Computed values

Zr2V2CuAg3Ga8 (Fmm2, no. 42) | r²SCAN+D3(BJ)-ATM (remark: doubtful: it includes the strain energy of another functional's geometry) | mixing energy relative to ZrVCu2Ga4 and ZrVAg2Ga4 in the P4mm structure: 16.15 meV/atom